DFT results

## In2AlGaP2As2 (space group Ima2)
PET-OMat-S (machine-learned potential) results
energy relative to the ordered P2 structure: 5.731 meV per atom

## HfGe3O8 (space group P-1), P-1 order with 41% unlike pairs
PET-MAD-S 1.6+D3(BJ) (machine-learned potential) results
energy relative to the ordered P2 structure: -2.129 meV per atom